Calculated properties

1. Pb7STe6 (space group R-3m): PBEsol (remark: doubtful) electron effective mass m* 0.12 m0